Computed values

Cd2VAsO7 [Cm], neutral H interstitial, 33-atom cell, from the pure elements by LDA => formation enthalpy 0.12 eV
rhombohedral ordered CdS0.5Se0.5 [No. 160], neutral Se antisite on the S site (Se(S)), 28-atom cell, chemical potentials of the pure elements by PBE+D3 (remark: doubtful: it includes the strain energy of another functional's geometry) => formation enthalpy 0.21 eV
trigonal ordered MoS0.25Se1.75 [No. 156], neutral vacant Mo site (Va(Mo)) (site 3 of 4), 36-atom cell, chemical potentials of the pure elements by r2SCAN+D3(BJ) => formation enthalpy 5.72 eV
AgCuAu3Sn3 [Pm], neutral Au vacancy (site 3 of 3), 32-atom cell, from the pure elements by PBE => formation enthalpy 0.87 eV
pyrite-type ZnSe2 [No. 205], neutral vacant Se site (Va(Se)), in the zinc-rich limit, using a cell of 24 atoms by MACE-MPA-0 (machine-learned potential) => formation enthalpy 0.18 eV
fluorite-type PtAl2 [Fm-3m], neutral Al vacancy, 48-atom cell, Pt-rich by PET-OMat-S (machine-learned potential) => formation enthalpy 0.84 eV
L1₁-ordered PtCu, neutral vacant Pt site (Va(Pt)), in the platinum-rich limit, using a cell of 32 atoms by r²SCAN => formation enthalpy 1.92 eV
NiCuSb2 [P-3m1], neutral Sb vacancy, 36-atom cell, from the pure elements by PBEsol => formation enthalpy 1.78 eV
rhombohedral ordered Zr0.2Ti0.8N [No. 166], neutral B in an interstitial position (B(i)), 40-atom cell, chemical potentials of the pure elements by PET-OMat-S (machine-learned potential) => formation enthalpy 4.55 eV
monoclinic LaB2C2 [No. 12], neutral B antisite on the C site (B(C)), 30-atom cell, chemical potentials of the pure elements by PBE => formation enthalpy 0.86 eV
stishovite (SiO2), neutral H in an interstitial position (H(i)), in the silicon-rich limit, using a cell of 24 atoms by MACE-MPA-0 (machine-learned potential) => formation enthalpy 1.72 eV
tetragonal YCoGa5 [No. 123], neutral vacant Y site (Va(Y)), 28-atom cell, chemical potentials of the pure elements by PBE => formation enthalpy 2.79 eV